We ran PET-MAD-S 1.6 (machine-learned potential) on Ba₄N₂HI (R3̄m, No. 166) and found that its formation energy is -1.0 eV/atom.
When MgCd₃TeS₃ (Cm, No. 8) is calculated with PBEsol, the formation energy is -0.7 eV/atom.
We ran HSE06 on ordered Ba₀.₅Ca₀.₅O (P6₃/mmc, No. 194) and found that its elastic constant C13 is 45.86 GPa, its elastic constant C33 is 192.7 GPa, its elastic constant C44 is 43.90 GPa, its Poisson's ratio (Hill average) is 0.273, its longitudinal speed of sound in a polycrystal is 5.487 km/s and its transverse speed of sound in a polycrystal is 3.066 km/s.
We ran r2SCAN on Ga₅N₂As₃ (R3m, No. 160) (on the lattice of Ga5N2P3) and found that its mean distance to the nearest neighbour is 2.124 Å and its mean distance from the As site to its 4 nearest neighbours is 2.310 Å.
We ran HSE06 on Mg₂HgZn₂S₅ (R3m, No. 160) (on the lattice of Mg2HgZn2Se5) and found that its lowest optical phonon at the zone centre (negative if imaginary) is 31.97 cm⁻¹.
We ran r2SCAN on Ba₄SbTe₂Br (I4/mmm, No. 139) and found that its volume is 43 Å³/atom.
When BaPtTe (P63/mmc) is calculated with LDA (remark: doubtful: it includes the strain energy of another functional's geometry), the formation energy is -1.1 eV/atom.
When MgCd₄S₂Se₃ (Imm2, No. 44) (-3% biaxial strain in the (001) plane) is calculated with PBEsol (remark: doubtful), the static dielectric constant is 10.
We ran HSE06 on CrNi₅ (P6̄2m, No. 189) (remark: doubtful) and found that its volume is 12 Å³/atom.
When Pb₃SnSSe₃ (Cm, No. 8) is calculated with GLLB-SC (remark: doubtful), the hole mass (harmonic mean over directions) is 0.186 m_e.
We ran MACE-MPA-0 (machine-learned potential) on Hf₄CuGeN₂ (P6̄m2, No. 187) and found that its bulk modulus is 148 GPa.
When CrAl3 (I4/mmm) is calculated with PBEsol+SOC, the net magnetic moment is 0.0 μB/atom.
When KNaBa2Br6 (R3) (-0.75% biaxial strain in the (0001) plane) is calculated with r2SCAN, the lattice constant a is 7.994 Å, the lattice constant c is 21.32 Å, the density is 3.446 g/cm³, the mean distance to the nearest neighbour is 3.068 Å, the shortest distance from Ba to its first shell of neighbours is 3.187 Å and the longest distance from Ba to its first shell of neighbours is 3.266 Å.
We ran r2SCAN on ordered Ga₀.₂₅In₀.₇₅As (P2/m, No. 10) (at 3 GPa) and found that its density of states within about 0.2 eV of the Fermi level is 0.340 states/eV per atom.
When ordered CdAs₀.₂₅P₁.₇₅ (P2, No. 3) is calculated with PBEsol, the formation energy is -0.1 eV/atom.
When MnZn₂CoSe₄ (P4̄2m, No. 111) (+1.5% uniaxial strain along [001], other dimensions held) is calculated with AM05, the net magnetic moment is 0.9 μB/atom.